{"formula": "Mg2Hf4N", "sg": "P-3m1, trigonal", "case": "He interstitial", "xc": "r²SCAN", "M_tot(host cell + one He atom) − M_tot(host cell) [μ_B]": 0.00}
{"formula": "Ta16Ni3Si4", "sg": "P422", "case": "interstitial He", "xc": "r²SCAN", "M_tot(host cell + one He atom) − M_tot(host cell) [μ_B]": 0.00}
{"formula": "Zr4Ru2N", "sg": "Fd-3m", "case": "interstitial He", "xc": "r²SCAN", "M_tot(host cell + one He atom) − M_tot(host cell) [μ_B]": 0.00}
{"formula": "Lu2YSiC", "sg": "Cmcm", "case": "interstitial He", "xc": "r²SCAN", "M_tot(host cell + one He atom) − M_tot(host cell) [μ_B]": -0.32}
{"formula": "Ti8C2N", "sg": "C2/m, monoclinic", "case": "He interstitial", "xc": "r²SCAN", "M_tot(host cell + one He atom) − M_tot(host cell) [μ_B]": 0.00}
{"formula": "ordered Hf0.25Zr0.75O2", "sg": "P-1, triclinic", "case": "He interstitial", "xc": "r²SCAN", "M_tot(host cell + one He atom) − M_tot(host cell) [μ_B]": 0.00}
{"formula": "Na3VO4", "sg": "I-42m, tetragonal", "case": "He interstitial", "xc": "r²SCAN", "M_tot(host cell + one He atom) − M_tot(host cell) [μ_B]": 0.00}
{"formula": "Lu6Hf2WC8", "sg": "P-31m, trigonal", "case": "He interstitial", "xc": "r²SCAN", "M_tot(host cell + one He atom) − M_tot(host cell) [μ_B]": -0.88}